Computed values

With DD-PBE0 on r2SCAN geometries, we obtain for an extra Rh atom in amorphous La2O3 (charge +1, mean over cells) (remark: not checked against measurements; a learned potential made the glass; a lower path may be missing; the glass settles at the lowest site, which raises the barrier; an electronic state is unsure) an Em for migration 10 Å away from the lowest-energy site of 2.86 eV.